According to r2SCAN on r2SCAN+rVV10 geometries, a Pt atom (in C9H15Pt; bonded to 8 C) of the adsorbed product of the step Pt(MeCp)Me3 → C9H15Pt* + H* (Pt(MeCp)Me3 dissociates at a C-H bond of the ring's methyl) on uncovered (111) face of platinum (surface concentration Γ = 0.94 nm⁻²) (remark: the program warned about the relaxation's electronic state; the product may have lower forms) has a Bader effective charge of platinum in the ground state of 0.47 e.